crystal	space group	method	remark	result
GdMg11Si12O36	Pmm2, no. 25	r2SCAN	-	max. atomic moment 7.05 Bohr magnetons; μ_0M_s 0.00 T; lowest energy among non-FM spin configurations, referenced to FM -2 meV per magnetic atom
Sc3HfC3	Pm-3m, no. 221	r²SCAN+rVV10	the magnetic order is undecided	max. atomic moment 0.02 Bohr magnetons; μ_0M_s 0.04 T; modulus of the electron spin polarization P(EF) 26 %